compound, space group, functional, result
MgSi(BO3)2, R-3, r2SCAN, atomic volume 8.2 Å3/atom
VBO4, I-4, PBEsol, net magnetization 0.00 Bohr magnetons per atom